With PBEsol+D3, we obtain for Na2BaSrAs2 [P-4m2] a calculated direct band gap of 1.110 eV.
Calculations on triclinic MgCdSn$_2$P$_2$As$_2$ [P1] with LAK yield a calculated direct band gap of 1.295 eV.
With HSE06+D3(BJ), we obtain for AsBi4P [Cm] a volume per atom of 28.2 Å³/atom.
Calculations on layered perovskite Rb$_2$MgF$_4$ with PET-MAD-S 1.6 (machine-learned potential) yield an average lattice thermal conductivity at 300 K of 3.043 W/(m K), a κ$_L$ perpendicular to c at 300 K of 3.642 W/(m K), a c-axis κ$_{lat}$ at 300 K of 1.845 W/(m K) and an average lattice thermal conductivity of the isotopically pure crystal at 300 K of 3.066 W/(m K).
With r2SCAN0, we obtain for hexagonal ZnO [P6$_3$mc] (+0.5% (11-20) biaxial strain) a calculated band gap of 3.45 eV. Experimentally, unstrained ZnO (wurtzite, P63mc) has a band gap of 3.35 eV (300 K, direct).
With r2SCAN+D3(BJ)-ATM, we obtain for rhombohedral Ga$_4$BP$_5$ [R3m] a hole eff. mass (directional harmonic avg.) of 0.235 mₑ.
Calculations on hexagonal Ni$_3$In$_2$Sn [P6/mmm] with PBEsol yield a second-order elastic constant C$_{33}$ of 217.0 GPa, a second-order elastic constant C$_{44}$ of 49.00 GPa, a Poisson's ratio (Voigt–Reuss–Hill average) of 0.316, a longitudinal wave velocity of the polycrystalline aggregate of 4.729 km s⁻¹, a shear sound speed (polycrystalline) of 2.455 km s⁻¹ and a Debye temperature from elastic wave velocities of 319.9 K.
With BEEF-vdW, we obtain for Ta2FeCoNi4 [Cmmm] an E$_{form}$ of -0.23 eV per atom.
Calculations on RuCu2Al2 [Cm] with r²SCAN yield a mean distance between the ruthenium site and the 12 closest atoms of 2.668 Å.
With MS-PBEl, we obtain for Ta$_2$AlC MAX phase [P6$_3$/mmc] (-1% (11-20) biaxial strain) a near-Fermi-level density of states (DOS, window half-width ≈ 0.2 eV) of 0.330 states/eV per atom, a total energy per atom referenced to zero strain of 3.687 meV/atom and an average in-plane stress (σ$_{xx}$ + σ$_{yy}$)/2 (tensile > 0) of -4.006 GPa.
Calculations on tetragonal RbKZnO$_2$ [I4mm] with revTPSS yield a hole eff. mass (directional harmonic avg.) of 2.245 mₑ.
With r2SCAN+D3(BJ), we obtain for SnPt2S4Se2 [P3m1] (+1.5% uniaxial strain along [1-100]) a volume per atom of 21.0 Å³/atom.